single Pt atom adsorbed on the Ru(0001) surface at a biaxial tensile strain of 3% by r²SCAN+rVV10 → distance to the nearest Ru atom (at the easiest hop's saddle) 2.55 Å, height above the clean surface's outermost atom (at the easiest hop's saddle) 2.03 Å, Bader charge (at the easiest hop's saddle) -0.42 e, magnitude of its Hirshfeld spin moment (at the easiest hop's saddle) 0.00 μB